Computed values

With LAK, we obtain for lithium zinc phosphide [No. 216] a computed Eg,dir − Eg (LAK) of 0.73 eV.